Task: estimate the transition-state theory on rev-vdW-DF2//r2SCAN+rVV10 (no better than guessing on published processes) result for the initial uptake of MoCl5 after the inhibitor (dimethylamino)dimethyl(octyl)silane (100 Pa; a full layer wherever it stays) on bare W(110) surface versus an amorphous Si₃N₄ surface with 4.3 NH₂ per nm² and 4.3 NH per nm² (under 10 Pa of precursor) (remark: this method missed its lab check on sticking probabilities; first steps on ideal surfaces, not a film's selectivity; one patch of a glass that a learned potential made; the slab has a lower form; this approach missed its lab check on selectivity; uptake on Si3N4 may be too high; uptake on W(110) may be too high).
Answer: log10 of the uptake rate ratio of W(110) to Si₃N₄ at 250 °C 0.0 and log10 of the uptake rate ratio of W(110) to Si₃N₄ at 400 °C 0.5